Computed values

(010) MnNb surface (Cmmm), film 13.4 angstroms in thickness
functional: PET-OMat-S (machine-learned potential)
E$_{surf}$: 1.79 J/m^2